DFT results

With r2SCAN, we obtain for Sb substituting for Zr in Pb3Zr2TiO9 [Amm2] (1 in 4) a substitution energy of 7.80 eV.
With PBEsol+U, we obtain for the Ca₂V₂O₇(110) surface [No. 12] (11.2 Å thick) an electron affinity of 2.86 eV.